HSE06 run on one F atom replacing one O atom in amorphous In-Zn oxide (In:Zn atomic ratio 1:2), at the oxygen position bound to zinc at 1.92, 1.99 and 2.06 Å and to indium at 2.28 Å before defect formation (remark: a learned potential made the glass; not checked against measurements; one site in one model; includes a lasting rearrangement of the glass) finished: reaction energy Er for occupying the vacant O site from ½F2 (charge state going from 0 to +1, electron chemical potential at the CBM, negative if downhill) = -4.59 eV, reaction energy Er for occupying the vacant O site from ½F2 (charge state going from +2 to +1, electron chemical potential at the CBM, negative if downhill) = -4.18 eV
LDA run on Pca2₁ Hf0.5Zr0.5O2 with Ga on 9.38% and V on 9.38% of the cation sites, unstressed, disorder represented by a single Hf13Zr13Ga3V3O64 quasirandom cell (remark: not checked against measurements) finished: bulk modulus K (VRH) = 194 GPa, VRH shear modulus = 78 GPa